1. V_O + N near the interface of a-Al₂O₃ on a-InGaZnO₄, 1.6 Å into the amorphous InGaZnO4 from interface 2: r2SCAN (remark: one site in one model; includes a wider rearrangement of the stack; a lower structure may be missing; an unsure charge correction; not checked against measurements) ΔE_pass relative to N₂ molecules, E_F at mid-gap of a-InGaZnO₄ (negative = exothermic) 0.75 eV, passivation reaction energy at the midgap Fermi level of amorphous InGaZnO₄, NH₃ consumed and 3/2 H₂ formed (negative if exothermic) 1.74 eV
2. near-interface V_O plus N for SiO₂ on Si(001) (interface model 3), 0.3 Å into the Si from interface 1: HSE06 (remark: one site in one model; not checked against measurements) ΔE_rxn for passivation (ref. molecular N₂, E_F at Si midgap, neg. = exothermic) -0.81 eV, reaction energy for passivation by NH₃ with release of 3/2 H₂ (E_F at Si mid-gap, negative = exothermic) 0.30 eV